{"formula": "cubic yttrium(III) oxide", "sg": "Ia-3", "case": "pair made of a germanium-on-yttrium substitution and a calcium-on-yttrium substitution, charge +1, spin 1/2, on the Y site with 6 O at a mean 2.28 Å and the Y site with 6 O at a mean 2.28 Å, about C1 symmetry, nucleus: Y with 6 O at 2.24 to 2.36 Å, 4.95 Å from the atom with the most spin", "xc": "r²SCAN on HSE06 geometries", "remark": "the isotropic part lacks core polarization", "isotropic ⁸⁹Y hyperfine coupling a [MHz]": -0.92, "axial ⁸⁹Y hyperfine coupling b (A∥ = a + 2b) [MHz]": -0.86}